r²SCAN gives a neutral copper vacancy defect (Vac_Cu) (site 1 of 2) in monoclinic rubidium copper trichloride (RbCuCl3) (C2/c, No. 15) (40-atom cell) an average outward breathing displacement of the defect's nearest neighbours of 0.357 angstrom and a largest atomic shift in the host crystal of 0.699 angstrom.
r²SCAN gives a neutral silicon vacancy defect (Vac_Si) in orthorhombic Ba2SiSe4 (Ama2, No. 40) (28-atom cell) an average outward breathing displacement of the defect's nearest neighbours of -0.399 angstrom and a largest atomic shift in the host crystal of 2.585 angstrom.
r²SCAN gives a neutral magnesium vacancy defect (Vac_Mg) in trigonal Mg2NiO3 (P-3m1, No. 164) (54-atom cell) an average outward breathing displacement of the defect's nearest neighbours of 0.163 angstrom and a largest atomic shift in the host crystal of 0.215 angstrom.
r²SCAN predicts that a neutral Al vacancy (12-fold site) in V2Al3 (C2/m) (30-atom cell) has an average outward breathing displacement of the defect's nearest neighbours of -0.024 angstrom and a largest atomic shift in the host crystal of 0.196 angstrom.
GGA-PBEsol predicts that a neutral oxygen vacancy defect (Vac_O) in orthorhombic Fe2Zn2OTe3 (P222_1, No. 17) (32-atom cell) has an average outward breathing displacement of the defect's nearest neighbours of 0.084 angstrom and a largest atomic shift in the host crystal of 0.602 angstrom.
r²SCAN gives a neutral selenium vacancy defect (Vac_Se) (next to 1 Cd and 3 Zn) in tetragonal CdHgZn6Se8 (P-42m, No. 111) (32-atom cell) an average outward breathing displacement of the defect's nearest neighbours of -0.191 angstrom and a largest atomic shift in the host crystal of 1.123 angstrom.
r²SCAN predicts that a neutral Ge-on-Sn antisite in SnGeSi6 (P3m1) (32-atom cell) has an average outward breathing displacement of the defect's nearest neighbours of -0.122 angstrom and a largest atomic shift in the host crystal of 0.147 angstrom.
r²SCAN gives a neutral Au vacancy (site 2 of 5) in Mg2Au9 (P-1) (33-atom cell) an average outward breathing displacement of the defect's nearest neighbours of -0.053 angstrom and a largest atomic shift in the host crystal of 0.086 angstrom.